First-principles data

(0001) face of beta-Si3N4 bearing 6.0 NH2 and 6.0 NH species per square nanometre, N atom (in C2H10N3Si; bonded to 2 C and Si) of the adsorbed product of the step N-SiH(NMe2)2* + N2H4 → N-SiH(NMe2)(NHNH2)* + HNMe2 (earlier: SiH(NMe2)3 binds at N-H and loses NMe2 as HNMe2), coverage = 0.67/nm2; r2SCAN ΔSCF on r2SCAN+rVV10 geometries (remark: its lab check passed, but had no case like this; the product may have lower forms); binding energy E_b of the nitrogen 1s level with respect to the vacuum level of the surface without adsorbates (calibrated to one measured line): 402.76 eV; N 1s binding energy shift relative to the substrate peak: 2.34 eV; ΔBE_initial(N 1s) vs. substrate peak: 1.50 eV; final-state relaxation term in BE(N 1s) − BE(substrate N 1s): 0.84 eV
AlN(0001) slab with three F adatoms per four first-layer Al atoms, N atom (bonded to 2 C and Si, and to Al of the surface) of intact adsorbed SiMe3(NMe2), coverage = 1.00/nm2; r2SCAN ΔSCF on r2SCAN+rVV10 geometries (remark: its lab check passed, but had no case like this; the slab has an unscreened polarization field; the slab's own field lowers the top's lines by roughly 0.55 eV against the substrate's; a bond of the surface opens); binding energy E_b of the nitrogen 1s level with respect to the vacuum level of the surface without adsorbates (calibrated to one measured line): 405.56 eV; N 1s binding energy shift relative to the substrate peak: 2.23 eV; ΔBE_initial(N 1s) vs. substrate peak: 1.85 eV
hydroxylated monoclinic HfO2(001), with 7.6 bridging OH per nm², N atom (in C4H12HfN2; bonded to 2 C and Hf) of the adsorbed product of the step O-H* + O-Hf(NMe2)3* → (O)2Hf(NMe2)2* + HNMe2 (earlier: Hf(NMe2)4 binds at O-H and loses NMe2 as HNMe2), coverage 0.95 per nm²; HSE06 ΔSCF on r2SCAN+rVV10 geometries (remark: its lab check passed, but had no case like this; the product may have lower forms); binding energy E_b of the nitrogen 1s level with respect to the vacuum level of the surface without adsorbates (calibrated to one measured line): 402.96 eV